1. AuTe₂I (Pmma): DFT (PBEsol) (remark: doubtful) D(E) averaged from about 0.2 eV below to about 0.2 eV above E_F 0.114 states/eV per atom
2. CuPtCo (P3m1): DFT (PBEsol) D(E) averaged from about 0.2 eV below to about 0.2 eV above E_F 0.918 states/eV per atom, mean Fermi speed 3.708 10⁵ m/s, DOS spin polarization near E_F -62.20 %, highest spin magnetic moment among all atomic sites 1.761 μ_B
3. SnSSe (R3m): rev-vdW-DF2 (remark: doubtful: it relaxed to a cell whose proportions differ from the given one's by over 8%) D(E) averaged from about 0.2 eV below to about 0.2 eV above E_F 0.354 states/eV per atom, mean Fermi speed 5.028 10⁵ m/s
4. MoZrN₂ (P6̄m2), -0.5% (0001) biaxial strain: DFT (PBE) D(E) averaged from about 0.2 eV below to about 0.2 eV above E_F 0.472 states/eV per atom, mean Fermi speed 2.648 10⁵ m/s
5. Ca2P (R-3m), -1.5% biaxial strain in the (0001) plane: LAK D(E) averaged from about 0.2 eV below to about 0.2 eV above E_F 0.425 states/eV per atom, mean Fermi speed 3.983 10⁵ m/s
6. NiPdGeSi (Pmn2₁), under biaxial strain of -3% in the (001) plane, other dimensions fixed: DFT (PBE) D(E) averaged from about 0.2 eV below to about 0.2 eV above E_F 0.262 states/eV per atom
7. Ge₂Ti₂Te₅ (P3̄m1), +1% strain applied along the [112̄0] axis: DFT-LDA D(E) averaged from about 0.2 eV below to about 0.2 eV above E_F 0.736 states/eV per atom
8. Fe₂In₂CSe (P4mm), -1.6% (001) biaxial strain: DFT-LDA D(E) averaged from about 0.2 eV below to about 0.2 eV above E_F 0.524 states/eV per atom
9. bcc chromium metal: DFT (PBE) D(E) averaged from about 0.2 eV below to about 0.2 eV above E_F 0.704 states/eV per atom, mean Fermi speed 5.188 10⁵ m/s, intraband plasma frequency ω_p (isotropic average) 7.021 eV, (ρλ)_avg over directions 5.962 10⁻¹⁶ Ω m²
10. NbVCN (P3m1), +1.5% (0001) biaxial strain: DFT-LDA D(E) averaged from about 0.2 eV below to about 0.2 eV above E_F 0.563 states/eV per atom, mean Fermi speed 3.412 10⁵ m/s
11. NbCaO₂S (P4/mmm), constrained to the SrNbO₂S lattice: DFT (PBE) D(E) averaged from about 0.2 eV below to about 0.2 eV above E_F 0.269 states/eV per atom, G_H 52.58 GPa, E_VRH 136.4 GPa, stiffness matrix element C11 271.2 GPa, stiffness matrix element C12 75.58 GPa, stiffness matrix element C13 37.51 GPa
12. CuPt-type GaSb₀.₅As₀.₅: DFT (PBEsol) (remark: doubtful) D(E) averaged from about 0.2 eV below to about 0.2 eV above E_F 0.026 states/eV per atom
13. MnVSi2 (P21): r2SCAN meta-GGA D(E) averaged from about 0.2 eV below to about 0.2 eV above E_F 0.494 states/eV per atom, DOS spin polarization near E_F 13.19 %, highest spin magnetic moment among all atomic sites 2.102 μ_B
14. CuSn₃O₄ (P4mm): PBE+D3(BJ) D(E) averaged from about 0.2 eV below to about 0.2 eV above E_F 0.220 states/eV per atom, DOS spin polarization near E_F -0.07 %, highest spin magnetic moment among all atomic sites 0.449 μ_B
15. Cr₂WTaP₄ (Amm2), sheared by +2.25% between the [100] and [010] axes: r2SCAN meta-GGA D(E) averaged from about 0.2 eV below to about 0.2 eV above E_F 0.384 states/eV per atom, energy relative to the unstrained structure 4.040 meV atom⁻¹, shear stress 4.197 GPa
16. Al₂Ir (P4/mmm): DFT-LDA D(E) averaged from about 0.2 eV below to about 0.2 eV above E_F 0.325 states/eV per atom, mean Fermi speed 8.421 10⁵ m/s
17. W₃Ti₂CN₄ (P3m1), -1% (0001) biaxial strain: DFT (PBEsol) D(E) averaged from about 0.2 eV below to about 0.2 eV above E_F 0.384 states/eV per atom, energy relative to the unstrained structure 5.274 meV atom⁻¹, mean in-plane stress (negative in compression) -8.358 GPa
18. AlTlHfP₂ (P4̄m2): DFT (PBEsol) D(E) averaged from about 0.2 eV below to about 0.2 eV above E_F 0.747 states/eV per atom, stiffness matrix element C11 40.36 GPa, stiffness matrix element C12 47.76 GPa, stiffness matrix element C13 17.73 GPa, stiffness matrix element C33 47.50 GPa, stiffness matrix element C44 -0.89 GPa
19. cubic perovskite BaMoO3 (Pm-3m): TPSS (remark: doubtful: the k-mesh, or the interpolation on it, may be too coarse) D(E) averaged from about 0.2 eV below to about 0.2 eV above E_F 0.371 states/eV per atom
20. ordered Zr₀.₅Ti₀.₅Ge (Amm2): r2SCAN meta-GGA D(E) averaged from about 0.2 eV below to about 0.2 eV above E_F 0.358 states/eV per atom, mean Fermi speed 3.941 10⁵ m/s
21. tantalum mononitride (P6₃/mmc), -3% (0001) biaxial strain: DFT (PBEsol) D(E) averaged from about 0.2 eV below to about 0.2 eV above E_F 0.195 states/eV per atom, mean Fermi speed 5.770 10⁵ m/s, energy relative to the unstrained structure 51.12 meV atom⁻¹, mean in-plane stress (negative in compression) -27.14 GPa
22. Cu3Co (Cmmm), on the lattice of Fe3Co: DFT (PBE) D(E) averaged from about 0.2 eV below to about 0.2 eV above E_F 0.604 states/eV per atom, mean Fermi speed 4.179 10⁵ m/s, DOS spin polarization near E_F -45.92 %, highest spin magnetic moment among all atomic sites 1.552 μ_B
23. SnSTe, sheet, -0.5% biaxial strain in its plane: DFT-LDA (remark: doubtful) D(E) averaged from about 0.2 eV below to about 0.2 eV above E_F 0.274 states/eV per atom
24. ZrWS₄ (P6̄m2), +3% (0001) biaxial strain: r2SCAN meta-GGA (remark: doubtful: the k-mesh, or the interpolation on it, may be too coarse) D(E) averaged from about 0.2 eV below to about 0.2 eV above E_F 0.179 states/eV per atom
25. ordered Sn₀.₁Ge₀.₉ (R3m): WC (remark: doubtful) D(E) averaged from about 0.2 eV below to about 0.2 eV above E_F 0.045 states/eV per atom
26. TiHfGeSi₃ (C2), -1% strain applied along the [100] axis: DFT (PBE) D(E) averaged from about 0.2 eV below to about 0.2 eV above E_F 0.345 states/eV per atom
27. chromium ditelluride, 2D sheet, uniaxial strain of -1.6% parallel to the shortest primitive vector: DFT (PBEsol) D(E) averaged from about 0.2 eV below to about 0.2 eV above E_F 0.623 states/eV per atom, DOS spin polarization near E_F 69.93 %, highest spin magnetic moment among all atomic sites 2.463 μ_B, energy relative to the unstrained structure 0.966 meV atom⁻¹, uniaxial membrane stress (negative in compression) -0.453 N/m
28. Ni₃TaGeSi₃ (Pm): DFT-LDA D(E) averaged from about 0.2 eV below to about 0.2 eV above E_F 0.415 states/eV per atom
29. potassium triiodide (I4/mmm): DFT (PBEsol) (remark: doubtful) D(E) averaged from about 0.2 eV below to about 0.2 eV above E_F 0.512 states/eV per atom
30. Cu3Au-type Zn₃Ti, +2% strain applied along the [110] axis: DFT (PBEsol) D(E) averaged from about 0.2 eV below to about 0.2 eV above E_F 0.723 states/eV per atom, mean Fermi speed 3.628 10⁵ m/s, energy relative to the unstrained structure 0.941 meV atom⁻¹, tension-positive uniaxial stress 1.387 GPa
31. VMoS₄, 2D sheet, uniaxially strained in-plane by +0.8%, normal to a shortest lattice vector: PW91 D(E) averaged from about 0.2 eV below to about 0.2 eV above E_F 0.523 states/eV per atom
32. CuW (R3̄m), -0.75% (0001) biaxial strain: DFT (PBEsol) D(E) averaged from about 0.2 eV below to about 0.2 eV above E_F 0.593 states/eV per atom, mean Fermi speed 6.006 10⁵ m/s, energy relative to the unstrained structure 3.045 meV atom⁻¹, mean in-plane stress (negative in compression) -4.640 GPa